Computed values

With r2SCAN, we obtain for Au1 P1 Si1 (space group No. 160) (300 K) a phononic part of the thermal conductivity for heat flow along the crystallographic a axis of 22 W/(m K), a κ_L along b of 22 W/(m K) and a κ_L along c of 29 W/(m K).
With r2SCAN+rVV10, we obtain for Ba3TlBr (space group P21/m) (at 300 K) (remark: metallic, and in good metals electrons carry most of the heat; the lattice part leaves out scattering by electrons, so may be too high) a phononic part of the thermal conductivity for heat flow along the crystallographic a axis of 0.49 W/(m K), a κ_L along b of 0.60 W/(m K) and a κ_L along c of 0.45 W/(m K).